{"formula": "rhombohedral Hf2ZrN2", "sg": "R3m", "case": "(11-20)-oriented surface, 11.2 Å thick layer", "xc": "PET-OMat-S (machine-learned potential)", "γ_surf [J/m²]": 1.92}
{"formula": "BaPd4Ge4", "sg": "I4/m", "case": "(101) surface, 8.3 Å film", "xc": "MACE-MPA-0 (machine-learned potential)", "γ_surf [J/m²]": 0.74}